First-principles data

According to HSE06+D3, WCl6 (R-3) has a lattice constant a of 6.320 Å, a lattice constant c of 17.20 Å, a density of 3.320 g/cm³, a mean distance to the nearest neighbour of 2.280 Å, a shortest distance from Cl to its first shell of neighbours of 2.280 Å and a longest distance from Cl to its first shell of neighbours of 2.280 Å. In experiments on WCl6 (R-3), a = 6.088, c = 16.68 Å (α) and the density is 3.52 g/cm³ (288 to 298 K).

At the SCAN level, TiSc2O5 (Cmcm, #63) (remark: doubtful: it includes the strain energy of another functional's geometry) shows a formation energy of -3.74 eV/atom.

According to DFT-PBEsol, VF3 (Pm-3m, #221) (spins 90° spiral) has a density of states within about 0.4 eV of the Fermi level of 0.633 states/eV per atom, a largest spin moment on one atom of 1.804 μB and an energy relative to the parallel start of 9.763 meV per V atom.

According to DFT (r2SCAN), AuV3N (Pm-3m, #221) has a density of states within about 0.4 eV of the Fermi level of 0.899 states/eV per atom.

According to LAK, RuWO5 (C2/c) (remark: doubtful: it includes the strain energy of another functional's geometry) has a formation energy of -1.69 eV/atom.

According to hybrid DFT (HSE06), Bi2Sc2TeSe (P4mm, #99) (+1% biaxial strain in the (100) plane) has an energy relative to the unstrained cell of 1.487 meV/atom and a mean in-plane stress, positive in tension of 0.995 GPa.

According to DFT-PBEsol, Sn2Ge3Si3 (Amm2, #38) has a volume of 24.4 Å³/atom.

According to DFT (r2SCAN), La2NOCl (P3m1, #156) has a shear modulus (Hill average) of 32.92 GPa, a Young's modulus (Hill average) of 85.53 GPa, an elastic constant C11 of 134.3 GPa, an elastic constant C12 of 75.63 GPa and an elastic constant C13 of 39.70 GPa.

According to DFT (r2SCAN), TmCsS2 (R-3m, #166) (remark: doubtful: the gap is so narrow that the bands may be crossed or inverted) has a theoretical band gap of 0.14 eV.

According to DFT-PBEsol, PdMn2Sc3 (P4/mmm, #123) has a density of states within about 0.2 eV of the Fermi level of 0.996 states/eV per atom, a spin polarisation near the Fermi level of -50.10 % and a largest spin moment on one atom of 2.061 μB.

According to vdW-DF-cx, CoPtNiSi6 (P3m1) has a density of states within about 0.2 eV of the Fermi level of 0.188 states/eV per atom.

According to SevenNet-0 (machine-learned potential), In5LiS4Se4 (P-42m, #111) has a bulk modulus of 22 GPa.